First-principles data

compound  space group  system  theory  mean radial displacement of the defect's first coordination shell (positive outward) [Å]  largest displacement of a host atom [Å]
o-hafnium oxide  Pca2$_1$  neutral oxygen vacancy (4-fold site), cell size N$_{atoms}$ = 24  r2SCAN  -0.008  0.068
LiInSnO4  Pmc21  neutral Li vacancy, 28-atom cell  PBE  0.128  0.206
orthorhombic SiSe$_2$ (silicon diselenide)  Ibam  neutral selenium vacancy, cell size N$_{atoms}$ = 36  PBE+D3(BJ)  -0.053  0.351
orthorhombic Si$_2$C (disilicon carbide)  Imm2  neutral silicon vacancy (next to 4 Si), cell size N$_{atoms}$ = 30  PBE  -0.180  0.396